Calculated properties

r²SCAN+rVV10 predicts that BaCaMgSbAs(010) (space group Cmc2$_{1}$) (Ba termination above Sb, from the bulk band edges) has an E$_{vac}$ − E$_{CBM}$ of 2.18 eV.
HSE06 predicts that ordered Mg$_{0.5}$Cd$_{0.5}$Te(001) (space group Amm2) (half a plane of Mg termination above Te, from the bulk band edges) has an E$_{vac}$ − E$_{CBM}$ of 4.16 eV.
r²SCAN+rVV10 gives C$_{11}$H$_{10}$Cl$_{2}$CuIN$_{2}$S$_{2}$(1$\bar{1}$0) (space group P$\bar{1}$) (H termination above HI, from the bulk band edges) an E$_{vac}$ − E$_{CBM}$ of 2.65 eV.
r2SCAN gives AgCrHfS$_{4}$(110) (space group Imma) (half a plane of Ag termination above S, from the bulk band edges) an E$_{vac}$ − E$_{CBM}$ of 4.58 eV.
HSE06 predicts that the (10-11) surface of Sr5(PO4)3F (space group P63/m) (ending in half a plane of O over Sr, half a plane of O and O, from the bulk band edges) has an E$_{vac}$ − E$_{CBM}$ of -0.40 eV.
HSE06 gives Sr$_{2}$P$_{4}$O$_{12}$·6H$_{2}$O(010) (space group P$\bar{1}$) (2 H termination above H and O, from the bulk band edges) an E$_{vac}$ − E$_{CBM}$ of 0.60 eV.
HSE06 predicts that ordered Ba$_{2}$Ge$_{0.5}$Si$_{0.5}$S$_{4}$(110) (space group Pmc2$_{1}$) (2 S (out of Ba$_{2}$GeSiS$_{4}$) termination above Ba$_{2}$GeSiS$_{2}$ (out of Ba$_{2}$GeSiS$_{4}$) and 3 S, from the bulk band edges) has an E$_{vac}$ − E$_{CBM}$ of 3.54 eV.
r2SCAN gives Na$_{2}$UTeO$_{7}$(110) (space group Ama2) (O termination above O and O, from the bulk band edges) an E$_{vac}$ − E$_{CBM}$ of 4.76 eV.
HSE06 predicts that the (101) surface of chalcopyrite CdSiAs2 (space group I-42d) (ending in half a plane of As over Cd, from the bulk band edges) has an E$_{vac}$ − E$_{CBM}$ of 3.45 eV. Measurements on CdSiAs2 (chalcopyrite, I-42d) find an electron affinity of 3.85 eV.
r2SCAN predicts that ErBi$_{2}$O$_{4}$Br(001) (space group P4/mmm) (half a plane of Br termination above Bi, from the bulk band edges) (remark: 4f levels left out) has an E$_{vac}$ − E$_{CBM}$ of 5.13 eV.
HSE06 gives skutterudite Co$_{2}$Ge$_{3}$S$_{3}$(11$\bar{2}$0) (S termination above Ge, from the bulk band edges) an E$_{vac}$ − E$_{CBM}$ of 3.78 eV.
HSE06 predicts that the (0001) surface of lanthanum heptatantalate (LaTa$_{7}$O$_{19}$) (space group P$\bar{6}$c2) (half a plane of O termination above O, from the bulk band edges) has an E$_{vac}$ − E$_{CBM}$ of 5.39 eV.
HSE06 predicts that Ruddlesden-Popper dicalcium manganate(001) (space group I4$_{1}$/acd) (O termination above Ca, from the bulk band edges) has an E$_{vac}$ − E$_{CBM}$ of 2.40 eV.
HSE06 predicts that the (10-10) surface of BaGa2O4 (space group P6322) (ending in Ga2O3 over Ga2O3, from the bulk band edges) has an E$_{vac}$ − E$_{CBM}$ of 3.05 eV.
HSE06 gives the (0001) surface of rhombohedral BaBiO3 (space group R-3) (ending in half a plane of Bi over BaO3, from the bulk band edges) an E$_{vac}$ − E$_{CBM}$ of 2.92 eV.
r2SCAN gives orthorhombic potassium cadmium trifluoride(010) (KF termination above F, from the bulk band edges) an E$_{vac}$ − E$_{CBM}$ of 2.19 eV.